{"formula": "ordered Al₀.₅In₀.₅P", "sg": "Cm, monoclinic", "xc": "HSE06", "remark": "doubtful: it includes the strain energy of another functional's geometry", "mixing enthalpy with respect to P63mc InP and P63mc AlP [meV/atom]": 17.80}
{"formula": "LaPdSi", "sg": "P-6m2", "xc": "r2SCAN", "ΔH_f [eV/atom]": -0.97}
{"formula": "Cd₃PBrI₂", "sg": "Pm, monoclinic", "case": "uniaxially strained by +1.5% along [010], zero transverse strain", "xc": "r2SCAN", "calculated minimum direct band gap [eV]": 1.777}
{"formula": "CrMn₂Ga", "sg": "Fm3̄m, cubic", "case": "biaxially strained by +2.4% in the (001) plane", "xc": "r2SCAN", "remark": "doubtful: the run may have ended in a false, metastable or unconverged electronic or spin state", "volume [Å3/atom]": 15.4}